When magnesium- and zirconium-codoped wurtzite AlN, with 8.33% and 8.33% of cation sites occupied, respectively ((0001) growth plane, -3% biaxial strain, one quasi-random Al₄₀Mg₄Zr₄N₄₈ simulation cell, free of domain walls) is calculated with DFT (PBEsol) (remark: not checked against measurements), the e33 piezoelectric coefficient is 1.36 C/m², the e31 piezoelectric coefficient is -0.84 C/m², the e15 piezoelectric coefficient is -0.59 C/m² and the substrate-clamped piezoelectric coefficient (e31,f) is -1.30 C/m².
We ran DFT (PBEsol) on Pca2₁ Hf₀.₅Zr₀.₅O₂ with Y on 6.25% and Ta on 6.25% of the cation sites (0 GPa, Hf₁₄Zr₁₄Y₂Ta₂O₆₄ quasirandom supercell, single configuration, single domain, 1-axis on the long axis, 3-axis on the polarization vector as defined from cubic fluorite) (remark: not checked against measurements) and found that its e33 piezoelectric coefficient is -1.45 C/m², its e31 piezoelectric coefficient is -1.61 C/m², its e32 piezoelectric coefficient is -1.55 C/m², its e15 piezoelectric coefficient is -0.24 C/m² and its e24 piezoelectric coefficient is 0.74 C/m².
When wurtzite AlN with Y on 16.7% of the cation sites, with the dopants filling adjacent basal planes in turn (stress-free, Al40Y8N48 cell, single domain) is calculated with DFT (PBEsol) (remark: not checked against measurements), the e33 piezoelectric coefficient is 1.42 C/m², the e31 piezoelectric coefficient is -0.47 C/m², the e15 piezoelectric coefficient is -0.59 C/m² and the substrate-clamped piezoelectric coefficient (e31,f) is -1.03 C/m².
When polar o-HfO₂ with 6.25% of the cations replaced by Si ((001) film, 0% biaxial strain, Hf₃₀Si₂O₆₄ SQS cell, single domain, axis 1 = long axis, axis 3 ∥ P (fluorite reference)) is calculated with DFT (PBEsol) (remark: not checked against measurements), the e33 piezoelectric coefficient is -1.80 C/m², the e31 piezoelectric coefficient is -2.40 C/m², the e32 piezoelectric coefficient is -1.54 C/m², the e15 piezoelectric coefficient is -0.55 C/m² and the e24 piezoelectric coefficient is 0.88 C/m².
We ran r²SCAN+rVV10 on wz-Al₀.₆₇Sc₀.₃₃N with a cation-site Lu concentration of 12.5% (zero stress, single Al₂₆Sc₁₆Lu₆N₄₈ SQS, monodomain state) (remark: not checked against measurements) and found that its e33 piezoelectric coefficient is 2.98 C/m², its e31 piezoelectric coefficient is -0.82 C/m², its e15 piezoelectric coefficient is -0.20 C/m² and its substrate-clamped piezoelectric coefficient (e31,f) is -3.15 C/m².
When polar orthorhombic (space group No. 29) Hf₀.₅Zr₀.₅O₂ co-substituted with Gd (6.25% of cation sites) and Ga (6.25% of cation sites) plus compensating O-site vacancies (3.12% of O sites) (0 GPa, Hf₁₄Zr₁₄Gd₂Ga₂O₆₂ quasirandom supercell, single configuration, single domain, 1-axis on the long axis, 3-axis on the polarization vector as defined from cubic fluorite) is calculated with r²SCAN+rVV10 (remark: not checked against measurements), the e33 piezoelectric coefficient is -1.55 C/m², the e31 piezoelectric coefficient is -0.91 C/m², the e32 piezoelectric coefficient is -1.41 C/m², the e15 piezoelectric coefficient is 0.00 C/m² and the e24 piezoelectric coefficient is 0.68 C/m².
When Hf₀.₂₅Zr₀.₇₅O₂ (Pca2₁) (0 GPa, Zr₂₄Hf₈O₆₄ quasirandom supercell, single configuration, single domain, 1-axis on the long axis, 3-axis on the polarization vector as defined from cubic fluorite) is calculated with DFT (PBEsol) (remark: not checked against measurements), the e33 piezoelectric coefficient is -1.50 C/m², the e31 piezoelectric coefficient is -1.55 C/m², the e32 piezoelectric coefficient is -1.69 C/m², the e15 piezoelectric coefficient is -0.25 C/m² and the e24 piezoelectric coefficient is 0.75 C/m².
When polar o-HfO₂ with 37.5% of the cations replaced by Ce (0 GPa, Hf₂₀Ce₁₂O₆₄ quasirandom supercell, single configuration, single domain, 1-axis on the long axis, 3-axis on the polarization vector as defined from cubic fluorite) is calculated with r2SCAN meta-GGA (remark: not checked against measurements; the polar phase is strongly distorted; functionals disagree widely), the e33 piezoelectric coefficient is -0.09 C/m².
We ran r2SCAN meta-GGA on Hf₀.₅Zr₀.₅O₂ (Pca2₁) ((111) film, +3% biaxial strain, Hf₁₆Zr₁₆O₆₄ SQS cell, single domain, axis 1 = long axis, axis 3 ∥ P (fluorite reference)) (remark: not checked against measurements) and found that its e33 piezoelectric coefficient is -2.17 C/m², its e31 piezoelectric coefficient is -4.58 C/m², its e32 piezoelectric coefficient is -2.73 C/m², its e15 piezoelectric coefficient is -0.71 C/m² and its e24 piezoelectric coefficient is 0.69 C/m².
When wurtzite GaN:Ti with 18.8% cation-site substitution and 6.25% of cation sites vacant for charge compensation (zero stress, single Ga₃₆Ti₉N₄₈ SQS, monodomain state) is calculated with r2SCAN meta-GGA (remark: not checked against measurements), the e33 piezoelectric coefficient is 1.00 C/m², the e31 piezoelectric coefficient is -0.28 C/m², the e15 piezoelectric coefficient is -0.15 C/m² and the substrate-clamped piezoelectric coefficient (e31,f) is -0.61 C/m².
We ran DFT (PBEsol) on wurtzite AlN with La on 8.33% of the cation sites, with the dopants filling whole columns along c (stress-free, Al44La4N48 cell, single domain) (remark: not checked against measurements) and found that its e33 piezoelectric coefficient is 1.14 C/m², its e31 piezoelectric coefficient is -0.55 C/m², its e15 piezoelectric coefficient is -0.51 C/m² and its substrate-clamped piezoelectric coefficient (e31,f) is -0.86 C/m².
When the wurtzite polymorph of Al₀.₇₅Sc₀.₂₅N with As substituting for 8.33 of every 100 anions (zero stress, single Al₃₆Sc₁₂N₄₄As₄ SQS, monodomain state) is calculated with HSE06 hybrid DFT (remark: not checked against measurements), the e33 piezoelectric coefficient is 2.22 C/m², the e31 piezoelectric coefficient is -0.57 C/m², the e15 piezoelectric coefficient is -0.21 C/m² and the substrate-clamped piezoelectric coefficient (e31,f) is -1.57 C/m².